Calculated properties

* orthorhombic Si2Ti [Fddd, orthorhombic], C atoms randomly occupying interstitial sites, 2.9 defects per 100 lattice sites: LDA on PBEsol geometries density of states at the Fermi level 0.31 states/(eV atom)